Simulation summary

| Crystal | Space group | Case | Method | Result |
|---|---|---|---|---|
| tetragonal TiTaMo6 | P4/mmm, no. 123 | under uniaxial strain of +1% in the [100] direction | EAM (force field) | volume per atom 16.1 Å³ per atom |
| monoclinic YAl3O6 | C2/m, no. 12 | - | PET-OMAD-S (machine-learned potential) | volume per atom 11.4 Å³ per atom |
| hexagonal Ta2CrN3 | P-6, no. 174 | - | DFT-HSE06 | largest on-site spin moment 2.170 Bohr magnetons |
| monoclinic ordered VTa0.5Nb0.5O4 | C2/m, no. 12 | under uniaxial strain of +3% in the [100] direction | DFT-PBE | DOS near EF (about ±0.4 eV) 0.508 states/eV per atom; spin polarization ratio near the Fermi energy 86.86 %; largest on-site spin moment 1.679 Bohr magnetons; E_strain 4.112 meV atom⁻¹; uniaxial stress (tension positive) 4.233 GPa |